First-principles data

Crystal; Space group; Method; E_form [eV/atom]
LaLuAl2O6; Imm2; revTPSS; -3.37